Simulation summary

crystal, space group, theory, result
CuRb₃Br₅, I422, r2SCAN+U+rVV10, nearest-neighbour Cu–Br distance 2.38 Å; nearest-neighbour Rb–Br distance 3.39 Å
BaPaBeAs3, P21/m, r2SCAN+rVV10, nearest-neighbour Be–As distance 2.29 Å; nearest-neighbour Pa–As distance 2.79 Å; nearest-neighbour Ba–As distance 3.31 Å
Rh₃Fr₂S₄, Fmmm, r2SCAN+rVV10, nearest-neighbour Rh–S distance 2.33 Å; nearest-neighbour Fr–S distance 3.56 Å
PtNiTa, Ama2, r²SCAN, nearest-neighbour Ta–Ni distance 2.60 Å; nearest-neighbour Ta–Pt distance 2.67 Å
La₅N₄F, Immm, r²SCAN, nearest-neighbour La–N distance 2.46 Å; nearest-neighbour La–F distance 2.64 Å
CsEuN₃H₆, C2/c, r²SCAN, nearest-neighbour N–H distance 1.02 Å; nearest-neighbour Eu–N distance 2.60 Å; nearest-neighbour Cs–N distance 3.25 Å
Sr₂K₂TeO₆, C2/m, r²SCAN, nearest-neighbour Te–O distance 1.95 Å; nearest-neighbour Sr–O distance 2.48 Å; nearest-neighbour K–O distance 2.70 Å
Ni₃Hf₂Sc, P4/mmm, r²SCAN, nearest-neighbour Hf–Ni distance 2.64 Å; nearest-neighbour Sc–Ni distance 2.85 Å